DFT results

3C-SiC in No. 216, oxygen on the carbon site (O_C), q = +2, defect density 1×10²⁰ cm⁻³, without phonon-carrier scattering; HSE06 (partly with r²SCAN force constants) + T-matrix and Boltzmann transport (remark: the same calculation in r2SCAN missed its lab check on dopants that give free carriers; the defect's scattering is probably a little low); mean phonon-defect scattering rate (2 THz): 0.14 ns⁻¹; mean phonon-defect scattering rate (3 THz): 0.97 ns⁻¹; mean phonon-defect scattering rate (4 THz): 5.1 ns⁻¹; mean phonon-defect scattering rate (6 THz): 230 ns⁻¹; mean phonon-defect scattering rate (8 THz): 54 ns⁻¹; mean phonon-defect scattering rate (12 THz): 69 ns⁻¹